First-principles data

| crystal | symmetry | method | remark | enthalpy of formation [eV/atom] |
|---|---|---|---|---|
| Al<sub>2</sub>RuTi | Fm-3m, cubic | LDA | doubtful: it includes the strain energy of another functional's geometry | -0.44 |
| Zn<sub>6</sub>AuCd<sub>3</sub>Rh<sub>2</sub> | I4mm, tetragonal | r2SCAN+SOC | - | -0.17 |
| PtHfSe<sub>3</sub>Te | P3m1, trigonal | optB88-vdW | - | -0.89 |
| CuTa<sub>5</sub> | Cmmm, orthorhombic | HSE06 | - | 0.13 |